Computed values

Sr₂CaMgC₄O₁₂ in #6 by r2SCAN meta-GGA -> mean distance from Ca to its 7 nearest neighbours 2.467 Å, mean distance from Mg to its 7 nearest neighbours 2.227 Å